When an O atom (bonded to 4 Zn; 2.17 Å from the defect) at interstitial H (charge -1; as a hydroxyl; nearest metals Zn at 2.3 Å, In at 2.4 Å, Zn at 2.4 Å, Zn at 2.5 Å and Zn at 2.8 Å) in amorphous InGaZnO4 is calculated with r2SCAN (remark: such values missed their lab check; a learned potential made the glass; it may ionize in a larger cell; metals trap two of the electrons, and in HSE06 such forms are almost never as stable as charge +1; includes a lasting rearrangement of the glass), the nuclear quadrupole coupling constant C_Q of ¹⁷O is 1.76 MHz and the EFG asymmetry parameter η is 0.68. When a free-standing (101) film of 5 cation layers cut from tetragonal (P42/nmc) HfO2 (indexed on a 3.6 × 3.6 × 5.2 Å cell, with 1 × (3 O replaced by 2 N) on each face per 45 Å² cell) is calculated with LDA on r2SCAN+rVV10 geometries (remark: not checked against measurements; it may have no barrier to the lower form; only metastable), the surface energy σ (mean of both faces, relative to the crystal and free NH3 and H2O at 0 K) is 3.31 J m-2, the energy with respect to the bulk monoclinic (P21/c) phase and isolated NH3 and H2O molecules at 0 K is 1038.4 meV per cation, the reaction energy per 3 O replaced by 2 N in the bare film, consuming NH3 and releasing H2O (negative if favorable) is 5.117 eV and the unsigned vacuum potential jump ΔV_vac between opposite faces is 0.00 eV.